SrGeSe₂ [Pnma] by r²SCAN+rVV10 -> theoretical density 4.70 g/cc, energy above the lowest-energy combination of other phases 121 meV atom⁻¹, cohesive energy per atom 4.07 eV/atom